| crystal | space group | theory | result |
|---|---|---|---|
| Sn2In3NiY3 | P-62m | r2SCAN | elastic stiffness constant C11 111 GPa; elastic stiffness constant C12 54.4 GPa; elastic stiffness constant C13 45.0 GPa; elastic stiffness constant C33 127 GPa; elastic stiffness constant C44 51.7 GPa |
| BaMg3Ir | Pm-3m | r2SCAN | ΔH_f -0.27 eV per atom |
| PbBaRb2Br6 | P21/c | r²SCAN+rVV10 | atomic volume 38.9 Å3/atom |
| Ga9Pd2La3 | Immm | r2SCAN | volume-normalised absorption cross-section of a small spherical particle in water over 400–700 nm 13 μm²/μm³; volume-normalised absorption cross-section of a small spherical particle in water over 700–1350 nm 3.8 μm²/μm³ |